K4GaBr5 (space group I4, #79), (001)-plane biaxial strain: +3% by r2SCAN → (001) out-of-plane strain -0.704 %
AlGa3SbAs3 (space group Pm, #6) by r2SCAN → electron effective mass m* 0.10 m0
BaMgTe2 (space group R3m) by PBEsol+D3(BJ) (remark: without LO-TO splitting) → ω_max(Γ) 243 cm⁻¹
BSiPN4 (space group R3, #146) by PBEsol → elastic stiffness constant C13 112.0 GPa, elastic stiffness constant C33 355.0 GPa, elastic stiffness constant C44 34.99 GPa, Hill-averaged Poisson ratio 0.324, speed of sound (longitudinal, polycrystalline) 11.41 km/s, polycrystalline transverse sound velocity 5.816 km/s
RbMoSO6 (space group P312, #149) by r2SCAN → formation energy per atom -1.5 eV per atom
Al6NP2As3 (space group P3m1) by PET-OMat-S (machine-learned potential) → formation energy per atom -0.5 eV per atom
Hf4N (space group Pm-3m, #221), -2.25% strain applied along the [001] axis by PBEsol (remark: without LO-TO splitting) → ω_max(Γ) 566 cm⁻¹
Y2TiIn2 (space group Immm), on the lattice of Y2ScIn2 by AM05 (remark: doubtful: a missing or small moment may come from starting with too little spin, or none) → magnetic moment 0.0 μB/atom
Ca2Cd3ZnO6 (space group C2, #5) by MACE-MPA-0 (machine-learned potential) (remark: without LO-TO splitting) → ω_max(Γ) 553 cm⁻¹
CaPdAs2O6 (space group R3, #146) by r2SCAN → formation energy per atom -1.3 eV per atom
TiCu2Pd (space group P4/mmm) by HSE06 → computed Eg 0.0 eV
HfTaSe2Te2 (space group P-3m1, #164) by rVV10 → formation energy per atom -0.8 eV per atom
HfTi2InB (space group P4/mmm, #123) by r²SCAN+SOC → formation energy per atom -0.5 eV per atom
ScInW2O8 (space group P-3m1, #164) by PBEsol → frequency of the lowest Γ-point optical mode (negative values denote imaginary frequencies) 14.62 cm⁻¹, mean electronic dielectric constant ε∞ 3.657, polarization-averaged long-wavelength refractive index 1.912, optical anisotropy Δn (ne − no) -0.087
Li3CoO4 (space group Cmmm, #65), at the lattice parameters of Li3IrO4 by r2SCAN → frequency of the lowest Γ-point optical mode (negative values denote imaginary frequencies) -32.04 cm⁻¹
HfPt2S5Se (space group P3m1, #156) by mBEEF → computed direct band gap 1.102 eV
Cs2Li4BiSb (space group Pmm2) by PBEsol+D3(BJ)+SOC → atomic volume 29 A^3/atom
Ga4AlBN6 (space group R3, #146) by PBEsol (remark: without LO-TO splitting) → ω_max(Γ) 783 cm⁻¹
ScNb3Zr2 (space group P-62m) by r2SCAN → crystallographic density Dx 6.778 g cm⁻³, average nearest-neighbor distance 3.044 angstrom, unit-cell edge length a 5.308 angstrom, lattice parameter c 5.081 angstrom, mean distance between the niobium site and the 12 closest atoms 3.081 angstrom
MgAgZn2 (space group P4/mmm) by HSE06 → frequency of the lowest Γ-point optical mode (negative values denote imaginary frequencies) 94.85 cm⁻¹
CdInAsTe (space group R3m, #160) by SCAN+rVV10 → atomic volume 31 A^3/atom
Cu2AlS3 (space group Cm, #8) by r²SCAN+SOC → N(E) within ~0.4 eV of EF 0.532 states/eV per atom
Nb4SiGe3Se4 (space group I-42m, #121) by LDA (remark: doubtful: it includes the strain energy of another functional's geometry) → formation energy per atom -0.6 eV per atom
Zn7S2Te5 (space group R3m, #160) by PBE0+SOC → computed direct band gap 1.632 eV